When Zn$_7$S$_2$Se$_2$Te$_3$ in #160 is calculated with r2SCAN meta-GGA, the ρ is 5.202 g/cm³, the mean nearest-neighbor separation is 2.450 Å, the a-axis length is 4.094 Å, the c lattice constant is 70.08 Å and the mean distance between the zinc site and the 4 closest atoms is 2.509 Å.